Task: estimate the HSE06 result for weberite-type Y3TaO7 (space group #20).
Answer: computed VBM–CBM gap 5.18 eV

Q: What does HSE06 give for Ba2Cu2O3 (space group #12)?
A: The computed VBM–CBM gap is 3.53 eV.